Re$_3$Si$_4$ (I4/mmm, #139), at 8 GPa; DFT-PBEsol (remark: without LO-TO splitting); top optical phonon: 452 cm⁻¹
La$_2$Ag$_4$ZnIn$_3$ (Amm2, #38), under +2.25% shear between [100] and [010]; PET-OMAD-S (machine-learned potential) (remark: without LO-TO splitting); top optical phonon: 220 cm⁻¹
TaRh3 (P63/mmc), on the lattice of WRh3; SevenNet-0 (machine-learned potential) (remark: without LO-TO splitting); top optical phonon: 211 cm⁻¹
Cd$_3$Hg$_2$S$_4$Te (Imm2, #44), at 1 GPa; Stillinger-Weber (force field) (remark: without LO-TO splitting); top optical phonon: 379 cm⁻¹
nickel monogermanide (NiGe) (P6$_3$/mmc, #194), constrained to the NiSn lattice; PET-OMat-S (machine-learned potential) (remark: without LO-TO splitting); top optical phonon: 214 cm⁻¹
Ga$_4$PAs$_3$ (I-42m, #121); DFT-r2SCAN (remark: without LO-TO splitting); top optical phonon: 351 cm⁻¹
HfTi$_5$C$_3$ (P31m, #157); GFN1-xTB (tight binding) (remark: without LO-TO splitting); top optical phonon: 591 cm⁻¹
Hg$_3$SbI$_3$ (Pm, #6); DFT-HSE06 (remark: without LO-TO splitting); top optical phonon: 179 cm⁻¹